[DFT-r2SCAN] LaRuSn (C2/m): mean interband ε2 from 800 to 2500 nm = 26
[DFT-r2SCAN] Zr4AlC2S (P-6m2): mean interband ε2 from 800 to 2500 nm = 30
[DFT-r2SCAN] CaScCu2Ga2 (P-3m1): mean interband ε2 from 800 to 2500 nm = 17
[r2SCAN+rVV10] Y4Bi2PTe (P2/m): mean interband ε2 from 800 to 2500 nm = 4.8
[DFT-r2SCAN] TiNb3Sn2B2 (P3m1): mean interband ε2 from 800 to 2500 nm = 27
[r2SCAN+rVV10] ScZrTe3 (C2/m): mean interband ε2 from 800 to 2500 nm = 6.8
[DFT-r2SCAN] La2C2Cl (C2/c): mean interband ε2 from 800 to 2500 nm = 8.5
[DFT-r2SCAN] orthorhombic nickel monosilicide (Pnma): mean interband ε2 from 800 to 2500 nm = 13
[DFT-r2SCAN] YbCu4Ga8 (I4/mmm): mean interband ε2 from 800 to 2500 nm = 64
[DFT-r2SCAN] Sc4NiGe3 (Pmm2): mean interband ε2 from 800 to 2500 nm = 34
[DFT-r2SCAN] Ti3Ni7P4 (C2/m): mean interband ε2 from 800 to 2500 nm = 35
[DFT-r2SCAN] RhIr2Sn4 (C2/m): mean interband ε2 from 800 to 2500 nm = 23